Calculated properties

Within r²SCANh, ScHfNO2 (I212121, no. 24) is found to have a calculated smallest direct gap of 3.921 eV.
AgHg2InS4 (I-42m, no. 121) was studied in HSE12s, where its calculated smallest direct gap equals 1.012 eV.